Computed values

Within LAK, MgS2SeZn2 in P3m1 (ε_biax = -3% in the (0001) plane) is found to have a volume of 21.3 Å³/atom. Within PET-OMat-S (machine-learned potential), LiAlS2 in P3m1 (+3% biaxial strain in the (0001) plane) is found to have a volume of 21.0 Å³/atom.